Computed values

Cl substituting for Mo at the (112)[1-10] symmetric tilt grain boundary in C11b MoSi2, one solute atom per 0.82 nm²; RPBE (remark: not checked against measurements; the solute relaxes over 1 Å off that site); segregation energy from a substitutional site in bulk MoSi2 (negative if bound) (most stable site): -1.96 eV